Simulation summary

At the r2SCAN+rVV10 level, a free-standing (111) film of 3 cation layers cut from polar orthorhombic (Pca21) ZrO2 (polar axis c, 1×2 cell, with 1 × (O²⁻ added on the positive face and O²⁻ taken off on the negative face) per 92 Å² cell) (remark: not checked against measurements) shows a mean cation–anion bond length in cation layer 1 (numbered from the positively polarized face) of 2.113 angstrom, a mean cation–anion bond length in cation layer 2 (numbered from the positively polarized face) of 2.145 angstrom and a mean cation–anion bond length in cation layer 3 (numbered from the positively polarized face) of 2.117 angstrom. According to r2SCAN+rVV10, a nonpolar o-phase (Pbcn) HfO2 (001) film with 6 layers of metal ions and vacuum on both sides (pristine surface, indexed using lattice parameters 4.9, 5.7 and 5.2 Å) (remark: not checked against measurements) has an average bond distance in metal layer 1 counting inward from the surface (mean of top and bottom) of 2.019 angstrom, an average bond distance in metal layer 2 counting inward from the surface (mean of top and bottom) of 2.076 angstrom and an average bond distance in metal layer 3 counting inward from the surface (mean of top and bottom) of 2.082 angstrom. According to r2SCAN+rVV10, an m-Hf0.5Zr0.5O2 (001) slab in vacuum (P21/c, 6 cation layers) (alternating Hf/Zr planes, under +1.5% in-plane biaxial strain, no adsorbates) (remark: not checked against measurements) has a mean bond length in cation plane 1 from the higher-E_vac surface of 2.067 angstrom, a mean bond length in cation plane 2 from the higher-E_vac surface of 2.133 angstrom, a mean bond length in cation plane 3 from the higher-E_vac surface of 2.141 angstrom, a mean bond length in cation plane 4 from the higher-E_vac surface of 2.141 angstrom, a mean bond length in cation plane 5 from the higher-E_vac surface of 2.130 angstrom and a mean bond length in cation plane 6 from the higher-E_vac surface of 2.067 angstrom.